Computed values

## YCuAl5 (space group P4/mmm)
DFT-PBEsol results
bulk modulus B: 85 GPa

## Y2GaInN4 (space group R3m)
r2SCAN+rVV10+SOC results
harmonic average of the effective mass of holes over crystal directions: 0.434 m_e

## Zn2Si2PAs3 (space group C2), (001) biaxial strain, ε_∥ = +3%, ε_⊥ = 0
DFT-PBEsol results
remark: without LO-TO splitting
ω_max(Γ): 408 cm-1

## CuK4P2S8 (space group P-1)
DFT-PBEsol results
calculated energy band gap: 0.2 eV

## TiMo3C4 (space group Cmmm)
DFT-HSE06 results
DOS near E_F (about ±0.2 eV): 0.407 states/eV per atom

## Al3CoRu2 (space group Cmmm)
HISS results
remark: without LO-TO splitting
ω_max(Γ): 411 cm-1

## XeBr2 (space group I4/mmm)
DFT (LDA) results
remark: doubtful
electron band mass: 0.36 m_e

## Mg4TeSe3 (space group Pm-3m), -2% biaxial strain in the (111) plane
DFT-PBEsol results
volume: 21 A^3/atom